Compound	Symmetry	Case	Method	Remark	Result	experimental value
CoAuS2	R-3m	-	r2SCAN	-	bulk modulus B0 117 GPa	-
Gd3RuO6	Ia-3	-	r2SCAN	-	bulk modulus B0 151 GPa	-
Zr2Nb4Fe7	R-3m	(01-15)-oriented surface	r2SCAN	-	surface formation energy 2.56 J m-2	-
Co8Sn	R-3	-	r2SCAN	-	calculated density 9.05 g/cm³; decomposition energy (negative if stable) 100 meV/atom; atomization energy per atom 4.46 eV atom⁻¹; N(EF) 0.90 per eV per atom	-
BaCrS3	Immm	(011)-oriented surface	r2SCAN	-	surface formation energy 0.21 J m-2	-
Y2Si	Amm2	-	r2SCAN	-	calculated density 4.33 g/cm³; decomposition energy (negative if stable) 69 meV/atom; atomization energy per atom 4.93 eV atom⁻¹; N(EF) 0.50 per eV per atom	-
Na2Mn2GeTe5	Pnma	-	r2SCAN	-	net magnetization 0.00 μ_B/atom	-
Ta2CN	P6_3/mmc	-	r2SCAN	-	net magnetization 0.00 μ_B/atom	-
Cu3NiO5	C2/c	-	r2SCAN+U	-	maximum local magnetic moment 1.63 Bohr magnetons; magnetisation μ0M 0.13 T; absolute DOS spin polarization at EF 98 %; energy gain of the FM state over the most stable alternative spin configuration -18 meV per magnetic atom	-
PtAs2O6	P-31m	-	HSE06	-	computed minimum direct energy gap 2.17 eV	-
AuRuF7	P2_12_12_1	-	r2SCAN+rVV10	-	formation energy per atom -1.64 eV atom⁻¹	-
KBi2VO6	Cc	-	r2SCAN+rVV10	-	net magnetization 0.00 μ_B/atom	-
Sc3B	Pmmm	-	r2SCAN	the magnetic order is undecided	net magnetization 0.10 μ_B/atom	-
Gd2Mo3O12	C2/c	-	HSE06	-	computed VBM–CBM gap 4.70 eV	-
LiMn2O4	Pnma	-	r2SCAN+U	-	calculated density 4.49 g/cm³; decomposition energy (negative if stable) 52 meV/atom	LiMn2O4 (spinel, Fd-3m): density = 4.2 g/cm³
LaNiSb	F-43m	-	r2SCAN	-	calculated density 7.37 g/cm³; decomposition energy (negative if stable) 88 meV/atom; atomization energy per atom 4.64 eV atom⁻¹	-